First-principles data

Crystal & Symmetry & System & Method & Result \\
\hline
HfPSe & Immm, orthorhombic & - & WC & average DOS within approximately ±0.2 eV of the Fermi level 0.172 states/eV per atom \\
nickel disilicide (NiSi$_2$) & Fm$\bar{3}$m, cubic & (110) in-plane biaxial strain of +2.25%, no out-of-plane cell relaxation & TPSS & average DOS within approximately ±0.2 eV of the Fermi level 0.316 states/eV per atom; mean carrier speed at the Fermi energy 6.635 10⁵ m/s; strain energy per atom 13.14 meV per atom; avg. in-plane stress (+ = tension) 6.945 GPa \\